Simulation summary

| crystal | space group | system | theory | remark | result |
|---|---|---|---|---|---|
| Sc3La | #65 | - | HSE06 | without LO-TO splitting | top optical phonon 197 cm-1 |
| Pt3RhCu2Al6 | I4mm | - | PBEsol | - | energy of formation -0.7 eV/atom |
| InGaNSb | Pm | on the lattice of InGaNAs | PBEsol | - | density of states within about 0.2 eV of the Fermi level 0.322 states/eV per atom |
| TiAg3F7 | #8 | - | LC-ωPBE | - | volume 15 Å³/atom |
| HfV2B6 | P6/mmm | - | LDA | - | volume 8 Å³/atom |
| MgAs2O6 | #162 | -2.4% [11-20] uniaxial strain | r2SCAN | without LO-TO splitting | top optical phonon 768 cm-1 |
| ScSi | Cmcm | on the lattice of YSi | PBEsol | - | density of states within about 0.2 eV of the Fermi level 0.605 states/eV per atom; mean Fermi velocity 3.763 10⁵ m/s |
| ordered BaS0.25Se0.75 | #65 | biaxially strained by +2.4% in the (100) plane | r2SCAN+SOC | - | energy relative to the unstrained cell 9.415 meV/atom; mean in-plane stress, positive in tension 1.705 GPa |
| Co2YB2 | #139 | - | r2SCAN | - | phonon-limited resistivity at 300 K 13 μΩ cm |
| ordered Ga0.75Al0.25N | #160 | -1.6% [11-20] uniaxial strain | r2SCAN | - | volume 11 Å³/atom |
| SiTe2 | #72 | - | vdW-DF3-opt1 | without LO-TO splitting | top optical phonon 392 cm-1 |
| AgNaSeTe2 | #15 | - | PBEsol | - | energy of formation -0.2 eV/atom |